Crystal & Space group & System & Theory & Cell volume per atom [Å^3/atom] \\
\hline
Si2TaTi & R-3m & biaxially strained by -1% in the (0001) plane & MACE-MPA-0 (machine-learned potential) & 16.2 \\